compound; system; theory; mean d(C-Pt) of the bonds to the surface [Å]; Bader charge of the largest adsorbed moiety of a molecule, averaged over the molecules [e]; inhibitor-induced change in the dipole moment of the cell, relative to the uninhibited surface, positive if its positive end points away from the surface [e Å]
bare Pt(111) surface; inhibitor layer of ethanol (bound by EtOH → C2H5O* + ½ H2), inhibitor coverage 0.6 nm⁻² (molecules), 1.67 nm² cell; r2SCAN+rVV10; 2.10; 0.17; 0.30